Calculations on trigonal Ta6Mg3O11 in P-3m1 with GW (G₀W₀@r2SCAN) yield a calculated smallest direct band-gap energy Eg,dir of 1.82 eV, a quasiparticle renormalization factor Z at the VBM of 0.76, a Z factor at the conduction band edge of 0.77, a calculated Eg^SOC of 1.27 eV and a calculated smallest direct gap including spin–orbit coupling (SOC) of 1.77 eV.

Calculations on C9H7NS in P212121 with r2SCAN+rVV10 yield a Bader partial charge averaged over C sites of 0.05 e, a Bader partial charge averaged over H sites of 0.08 e, a Bader partial charge averaged over N sites of -1.29 e and a Bader partial charge averaged over S sites of 0.28 e.

Calculations on tetragonal Ru3V2Mg in P4/mmm with r²SCAN yield a 3d orbital population per V atom (occupied states) of 3.8, an occupied V 3d band centre relative to EF of -3.05 eV, a 4d orbital population per Ru atom (occupied states) of 7.4 and an occupied Ru 4d band centre relative to EF of -3.14 eV.

Calculations on Sr2ErGaS5 in Cmc21 with r²SCAN yield a formation enthalpy of -2.0 eV atom⁻¹.

Calculations on tetragonal PtRh6Ru in P4/mmm with r²SCAN (remark: metallic, and in good metals electrons carry most of the heat) yield a ratio of bulk to shear moduli (K/G) of 1.77, a vl of 6.08 km s⁻¹, a transverse sound velocity of 3.45 km s⁻¹, an average sound speed v_avg of 3.84 km s⁻¹, a θ_Debye of 476 K and a κL,min of 1.3 W/mK.

Calculations on CrFePt14 in P4/mmm with r²SCAN yield a calculated band gap of 0.0 eV.

Calculations on orthorhombic Zr2ScP in Cmcm with r²SCAN yield an interband contribution to ε2 at 0.5 eV of 30, an interband contribution to ε2 at 0.75 eV of 23, an interband contribution to ε2 at 1 eV of 29, an interband contribution to ε2 at 1.25 eV of 29, an interband contribution to ε2 at 1.5 eV of 27 and an interband contribution to ε2 at 2 eV of 22.

With r2SCAN+rVV10, we obtain for monoclinic C4H10N12O8 in C2/c an effective hole mass along the crystallographic c axis of 1.2 m_e and a hole mass along the b-axis of 2.7 m_e.

With r²SCAN, we obtain for tetragonal Ga8PtY2 in P4/mmm an energy width ΔE of the hyperbolic window of 0.00 eV and an avg. Im ε_inter for λ from 800 to 2500 nm of 42.

Calculations on monoclinic VHfSi2O7 in C2 with r2SCAN+U yield a convex hull distance ΔE_hull of 48 meV atom⁻¹, a calculated density of 5.15 g/cm3 and a formation energy E_f calculated with spin–orbit coupling (SOC) of -3.143 eV atom⁻¹.

With r2SCAN shifted to the HSE06 gap, we obtain for rhombohedral LiScC2O6 in R-3 an ordinary-ray index of refraction at a wavelength of 589 nm of 1.81 and a refractive index along the c axis at 589 nm of 1.60.

Calculations on Ba4Pt3Cu in Pmm2 with r²SCAN yield a modulus of elasticity in shear of 16.8 GPa, a Young's modulus E of 43.9 GPa, a Poisson ratio of 0.31, a calculated density of 8.23 g/cm3, a B of 38.2 GPa and a universal elastic anisotropy (AU) of 0.13.

Calculations on orthorhombic PdNiY2 in Pmc2_1 with r²SCAN yield a bulk modulus B0 of 86 GPa.

With r²SCAN, we obtain for monoclinic AgBOF2 in P2_1/c an electron effective mass along the b axis of 0.56 m_e, an electron m* at 10° relative to [10−1] of 0.59 m_e and an electron m* at 20° relative to [101] of 0.63 m_e.

With HSE, we obtain for tetragonal Sn3MgTe4 in P4/mmm a calculated band gap of 0.0 eV.

With r²SCAN, we obtain for trigonal NaTlB2F8 in P-3 an electron effective mass m* of 0.93 m_e.